Task: estimate the DFT (r2SCAN) result for a Sb substitutional on Zn (Sb_Zn) in ZnInGaO4 in R3m, no. 160 (ordered cell, defect charge +2, 1 unpaired spin).
Answer: on-site spring constant k_min of antimony in the most compliant direction 23.2 eV/Å², on-site force constant of Sb along the intermediate principal axis 25.9 eV/Å² and Sb self-force constant along the stiffest principal axis 25.9 eV/Å²